First-principles data

| formula | case | method | remark | result |
|---|---|---|---|---|
| MoCp2Cl2 adsorbed on Mo(110) precovered with 9.1 O per nm² | slab area 1.75 × 10⁻¹⁴ cm² per cell | r²SCAN+rVV10//rev-vdW-DF2 | the same calculation in rev-vdW-DF2 missed its lab check on clean surfaces | binding energy to the surface (negative if bound) -2.87 eV |
| Mo(C₆H₆)₂ on silicon-terminated tetragonal MoSi₂(112) with a pre-existing CH₃ coverage of 4.8 per nm² | slab area 1.65 × 10⁻¹⁴ cm² per cell | rev-vdW-DF2 | this method missed its lab check on clean surfaces | binding energy to the surface (negative if bound) -0.57 eV; adsorption energy difference from the bare surface (positive if weaker) 0.47 eV |
| I2 adsorbed on Si-terminated MnP-type RhSi(011) (axes b < a < c) precovered with 17.7 F per nm² | 1.58 nm² cell | r²SCAN+rVV10//rev-vdW-DF2 | the same calculation in rev-vdW-DF2 missed its lab check on clean surfaces; the surface itself rearranges; an adsorbed state may be short-lived; only a state on top of the layer, and a chemisorbed one may have been missed; the layer has a lower arrangement that the search missed; may include a further rebuilding of the surface | binding energy to the surface (negative if bound) -0.37 eV |
| HCOOH adsorbed on Ir(111) precovered with 1.9 (Cp) per nm² | 1.61 nm² cell | optB88-vdW//rev-vdW-DF2 | the same calculation in rev-vdW-DF2 missed its lab check on clean surfaces; the layer has a lower arrangement that the search missed | binding energy to the surface (negative if bound) -0.63 eV |
| ZrCl₄ on hydroxylated α-Al₂O₃ (11̄02) with 4.1 on-top OH and 4.1 bridging OH groups per nm² | intact molecule, surface coverage 0.82 nm^-2 | ωB97M-V//r²SCAN+rVV10 | not checked against measurements; a bond of the surface opens | ΔE_ads (negative means binding) -3.66 eV |
| GaEt3 adsorbed on amorphous HfO2 with 6.7 F per nm² | intact molecule, surface coverage 0.84 nm^-2 | HSE06-D3//r²SCAN+rVV10 | not checked against measurements; one small patch, and a learned potential made the glass; the surface is metastable, as it has a lower form | ΔE_ads (negative means binding) -1.61 eV |
| SiCl4 adsorbed on Si-terminated NiSi2(111) precovered with 1.7 PF3 per nm² | 1.15 nm² cell | r²SCAN+rVV10//rev-vdW-DF2 | the same calculation in rev-vdW-DF2 missed its lab check on clean surfaces | binding energy to the surface (negative if bound) -0.46 eV; adsorption energy difference from the bare surface (positive if weaker) -0.04 eV |
| CH₄ adsorbed on the mixed nickel/silicon-terminated (111) face of NiSi already covered with 5.2 CH₃ species per square nanometer | slab area 1.16 × 10⁻¹⁴ cm² per cell | optB88-vdW//rev-vdW-DF2 | the same calculation in rev-vdW-DF2 missed its lab check on clean surfaces | binding energy to the surface (negative if bound) -0.22 eV; adsorption energy difference from the bare surface (positive if weaker) -0.03 eV |
| BuSH adsorbed on bare monoclinic ZrO2(-111) | coverage 0.75 per nm², intact | ωB97M-V//r²SCAN+rVV10 | not checked against measurements; at best metastable, as a reacted form is lower in r2SCAN+rVV10 | ΔE_ads (negative means binding) -1.26 eV |
| F₂ adsorbed on GaN(0001) with NH₂ on 3/4 of the top Ga atoms and NH₃ on the remaining 1/4 | intact molecule, surface coverage 0.95 nm^-2 | HSE06-D3//r²SCAN+rVV10 | not checked against measurements; the slab has an unscreened polarization field; at best metastable, as a reacted form is lower in r2SCAN+rVV10 | ΔE_ads (negative means binding) 0.00 eV |
| SiHCl₃ on CoSi₂(111), Si termination, precovered with 4.0 (Cp) per nm² | slab area 1.49 × 10⁻¹⁴ cm² per cell | RPBE//rev-vdW-DF2 | the same calculation in rev-vdW-DF2 missed its lab check on clean surfaces; the layer has a lower arrangement that the search missed | binding energy to the surface (negative if bound) 0.27 eV |
| cyclo-CH₂CH₂CH₂CH₂CH₂CH₂CH₂CH₂_ads at the Pt(111) surface | - | RPBE//rev-vdW-DF2 | the same calculation in rev-vdW-DF2 missed its lab check | binding energy to the surface (negative if bound) 0.46 eV; ΔE_form (ref. CH₄(g) and H₂(g)) 7.25 eV |